DFT results

With MACE-MPA-0 (machine-learned potential), we obtain for HgPtBa2N (space group P4/mmm) an arithmetic mean of the Voigt and Reuss shear moduli of 19.79 GPa, a Hill Young's modulus EH of 51.77 GPa, a C11 of 70.33 GPa, a C12 of 18.17 GPa, a C13 of 27.97 GPa and a C33 of 140.1 GPa.
With r2SCAN meta-GGA, we obtain for TiSr4GeO8 (space group Cmmm) an average volume per atom of 13.3 Å³ per atom.
With PBEsol+DMFT, we obtain for AlCoIrMn (space group P4/nmm) (+2.4% axial strain in the [001] direction) a calculated E_gap of 0.00 eV.
With r2SCAN meta-GGA, we obtain for In4Au3AgO8 (space group R-3m) an average volume per atom of 14.7 Å³ per atom.
With PBEsol+DMFT, we obtain for Cu6SnO8 (space group Fm-3m) (at 1.5 GPa) a calculated E_gap of 2.06 eV.
Calculations on MnInGe (space group P4/nmm) with DFT-LDA yield an electronic density of states near the Fermi level (within about 0.2 eV) of 0.826 states/eV per atom, a spin polarisation near the Fermi level of -32.82 % and a maximum site-projected spin moment of 1.862 μ_B.
With DFT (PBEsol), we obtain for Cd2Ag3PO6 (space group C2/m) a formation energy of -0.98 eV per atom.
Calculations on CdCa2Ba (space group Cmcm) with SCAN yield an electronic density of states near the Fermi level (within about 0.2 eV) of 1.131 states/eV per atom.
Calculations on Co2SrSiGe (space group I4mm) with HSE06 hybrid DFT (remark: doubtful: a missing or small moment may come from starting with too little spin, or none) yield an electronic density of states near the Fermi level (within about 0.2 eV) of 0.205 states/eV per atom, an arithmetic mean of the Voigt and Reuss shear moduli of 70.29 GPa, a Hill Young's modulus EH of 164.6 GPa, a C11 of 232.1 GPa, a C12 of 41.20 GPa and a C13 of 49.47 GPa.
With DFT-LDA, we obtain for SbGaS2Se (space group Cm) (remark: doubtful: it relaxed to a cell whose proportions differ from the given one's by over 8%) an average volume per atom of 26.1 Å³ per atom.
Calculations on CuZn5SiO8 (space group Immm) with DFT (PBEsol) yield an average volume per atom of 10.0 Å³ per atom.
Calculations on InNi3 (space group Pm-3m) (shear strain of +5.4% between the [110] and [001] directions) with WC yield an electronic density of states near the Fermi level (within about 0.2 eV) of 1.197 states/eV per atom, a mean Fermi speed of 2.128 10⁵ m/s, a spin polarisation near the Fermi level of -28.21 % and a maximum site-projected spin moment of 0.171 μ_B.
Calculations on TiNb2GeC4 (space group P3m1) with HSE06 hybrid DFT yield an electronic density of states near the Fermi level (within about 0.2 eV) of 0.240 states/eV per atom.
With r2SCAN+rVV10, we obtain for CTe2 (space group Pa-3) (remark: doubtful: the result may have an error that comes from the set-up or the analysis) an average electron effective mass of 1.89 mₑ.
Calculations on MoNbF6 (space group P4/mmm) with r2SCAN meta-GGA yield a formation energy of -2.77 eV per atom.
With r2SCAN meta-GGA, we obtain for In3Al2Sb2As3 (space group Imm2) (+1% biaxial strain in the (010) plane) an E_strain of 1.997 meV atom⁻¹ and a mean in-plane stress σ∥ (positive = tensile) of 1.125 GPa.